Simulation summary

[r2SCAN+rVV10] tetragonal Y3ZrO (P4/mmm): largest atom-resolved magnetic moment = 1.21 μ_B, μ_0M_s = 0.00 T, absolute DOS spin polarization at EF = 0.00 %, energy of the lowest non-ferromagnetic order relative to the ferromagnetic state = -119 meV per magnetic atom
[r2SCAN+rVV10] orthorhombic AgAlSeS (I212121): density = 4.54 g/cm^3, decomposition energy ΔEd (compound minus competing phases) = 4 meV/atom, atomisation energy per atom = 3.97 eV/atom
[HSE06, as a correction to r2SCAN+rVV10] Ca3BiN (P63/mmc), (10-10) surface (remark: about 1.6 eV less on a face of like energy): ionization energy (HSE06) = 3.66 eV, depth of the HSE06 conduction band minimum below the vacuum level = 2.41 eV
[r2SCAN+rVV10] monoclinic Ra5MoN5 (C2/m): Debye sound velocity = 1.60 km s⁻¹, maximum sound velocity over all directions = 3.26 km s⁻¹, minimum sound velocity over all directions = 0.91 km s⁻¹, polycrystalline acoustic impedance = 19.2 MRayl, amorphous limit of the lattice thermal conductivity at 300 K from the Cahill model = 0.34 W m-1 K-1